Within r2SCAN meta-GGA, Sn6InBa2 (space group P-3m1) is found to have a Sn–Sn nearest-neighbor distance of 3.04 Å, a nearest-neighbour In–Sn distance of 3.15 Å and a nearest-neighbour Ba–Sn distance of 3.65 Å. Within r²SCAN+rVV10, Sc2Te3 (space group Immm) is found to have a bulk elastic modulus of 39 GPa.